First-principles data

Within r²SCAN+rVV10, the reaction O-H* + MgCp2 → O-Mg(C5H5)* + CpH (first ligand exchange) on Si(100)-(2×1), with one OH and one H on each dimer, and every OH on the same side of the row (1.18 nm² cell) is found to have a ΔE_ZPE for the forward barrier from the adsorbed state of -0.10 eV, a zero-point energy correction to the transition-state energy relative to the separated reactants of -0.11 eV and a ΔZPE (separated reactants → separated products) of 0.00 eV.